At the PBEsol+DMFT level, NiMnGe in Cmcm shows a maximum dynamically screened moment of a d shell in the paramagnetic state of 2.773 μ_B and a largest unscreened (instantaneous) d-shell local moment of 3.125 μ_B.
According to PBEsol+DMFT, VMnAl2 in P4/mmm has a maximum dynamically screened moment of a d shell in the paramagnetic state of 2.715 μ_B and a largest unscreened (instantaneous) d-shell local moment of 3.063 μ_B.
According to PBEsol+DMFT, Ru2YGe2(100) in I4/mmm (4.2 Å film) has a maximum dynamically screened moment of a d shell in the paramagnetic state of 0.321 μ_B, a largest unscreened (instantaneous) d-shell local moment of 1.532 μ_B and a quasiparticle mass renormalization of 1.339.
At the PBEsol+DMFT level, the (001) surface of Co2PtNi2 in C2/m (4.0 Å film) shows a maximum dynamically screened moment of a d shell in the paramagnetic state of 1.866 μ_B and a largest unscreened (instantaneous) d-shell local moment of 1.974 μ_B.
According to PBEsol+DMFT, Al5AgW2Ti(010) in Fmm2 (6.7 Å film) has a maximum dynamically screened moment of a d shell in the paramagnetic state of 0.086 μ_B, a largest unscreened (instantaneous) d-shell local moment of 1.598 μ_B and a quasiparticle mass renormalization of 1.021.
According to PBEsol+DMFT, CuNi3Pt12 in P4/mmm has a maximum dynamically screened moment of a d shell in the paramagnetic state of 0.464 μ_B and a largest unscreened (instantaneous) d-shell local moment of 1.067 μ_B.
At the PBEsol+DMFT level, Cr_Ta in 1T-TaS2 (11.1% Cr) shows a maximum dynamically screened moment of a d shell in the paramagnetic state of 2.579 μ_B and a largest unscreened (instantaneous) d-shell local moment of 2.947 μ_B.
At the PBEsol+DMFT level, Sn_Ni (4-fold site) in Ni5CuSe8 in F-43m (20% Sn) shows a maximum dynamically screened moment of a d shell in the paramagnetic state of 0.254 μ_B and a largest unscreened (instantaneous) d-shell local moment of 1.114 μ_B.
According to PBEsol+DMFT, NiPdCo3(11-20) in R3m (5.1 Å film) has a maximum dynamically screened moment of a d shell in the paramagnetic state of 1.565 μ_B, a largest unscreened (instantaneous) d-shell local moment of 1.876 μ_B and a quasiparticle mass renormalization of 3.568.
At the PBEsol+DMFT level, AgCr2S4(001) in C2/m (10.5 Å film) shows a maximum dynamically screened moment of a d shell in the paramagnetic state of 2.366 μ_B and a largest unscreened (instantaneous) d-shell local moment of 2.809 μ_B.
According to PBEsol+DMFT, corundum-type V2O3 in R-3c has a maximum dynamically screened moment of a d shell in the paramagnetic state of 1.602 μ_B and a largest unscreened (instantaneous) d-shell local moment of 2.053 μ_B.
According to PBEsol+DMFT, the (110) surface of Ni2CuAl in Pmmm (4.1 Å film) has a maximum dynamically screened moment of a d shell in the paramagnetic state of 0.099 μ_B, a largest unscreened (instantaneous) d-shell local moment of 0.963 μ_B and a quasiparticle mass renormalization of 1.344.